Calculated properties

gaseous Si(NC4H8) (name: (pyrrolidino)silicon) was studied in ωB97M-V without VV10//ωB97X-D3(BJ) (remark: not checked against measurements), where its mean static electronic polarizability equals 14.0 Å³.

Within ωB97M-V//ωB97X-D3(BJ), the gas-phase dissociation Si(NMe2)(OEt)⁺ → Si(OEt)⁺ + NMe2 (remark: not checked against measurements) is found to have a dissociation energy at 0 K of 1.89 eV.

Within r2SCAN meta-GGA, an O atom (bonded to 3 In and 1 Zn; 3.88 Å from the defect) at an O vacancy holding one H (charge -1; as H on metal; the missing O was bonded to 2 In and 1 Ga; nearest metals Ga at 1.8 Å, In at 2.2 Å, In at 2.4 Å, Ga at 3.4 Å and Zn at 3.5 Å) in non-crystalline In–Ga–Zn oxide with [In]:[Ga]:[Zn] = 3:1:2 (remark: such values missed their lab check; a learned potential made the glass; it may ionize in a larger cell; metals trap two of the electrons, and in HSE06 such forms are almost never as stable as charge +1) is found to have a quadrupole coupling C_Q of ¹⁷O of -1.45 MHz and a field-gradient asymmetry η of 0.50.

the product complex of the gas-phase ligand exchange CuCl + Al(N(CH3)2)3 → Cu(N(CH3)2) + Al(N(CH3)2)2Cl (2S+1 = 1) was studied in ωB97M-V//ωB97X-D3(BJ) (remark: not checked against measurements), where its enthalpy at 298 K relative to the separated reactants equals -183.4 kJ/mol.

The (Si$_{i}$ + In$_{Si}$) complex in c-silicon (charge state 0, total spin 1/2, point group approx. Cs) was studied in r²SCAN on HSE06 geometries (remark: probably depends on the cell's size), where its net spin on all the In atoms equals 0.03 electrons and its net spin on all the Si atoms equals 0.97 electrons.

vacancy-compensated La-doped Pca2₁ HfO$_2$, La on 6.25% of cation sites and vacancies on 1.56% of O sites (film orientation (111), +2% biaxial strain, Hf$_{30}$La$_2$O$_{63}$ simulation cell, one quasi-random structure) was studied in DFT-LDA (remark: not checked against measurements), where its mean static permittivity (at fixed strain) equals 25.1, its static permittivity normal to the film (at fixed strain) equals 23.8, its mean optical permittivity equals 5.12, its static permittivity along the long axis a (at fixed strain) equals 21.5, its static permittivity along b (at fixed strain) equals 26.4 and its static permittivity along the polar axis c (at fixed strain) equals 27.3.

Within rev-vdW-DF2, Hf_Al in the topmost plane of θ-CuAl$_2$(001) (Al termination) (remark: this method missed its lab check on pure metals; run without spin, though it may be magnetic) is found to have a substitution energy (Hf taken from solid Hf, Al returned to solid Al) of 0.29 eV and a segregation energy (from the like site 4.7 Å deep, negative if this site is favored) of 0.61 eV.

the gas-phase reaction AsH → As + H was studied in PBE0-D3(BJ), where its As-H distance to the leaving ligand in the reactant equals 1.528 Å, its total Wiberg-Mayer bond order to the leaving ligand equals 1.00, its relaxed force constant of the bond that breaks equals 274 N/m, its Bader charge on the leaving ligand in the reactant equals -0.28 e and its electronic dissociation energy to unrelaxed fragments equals 278 kJ/mol.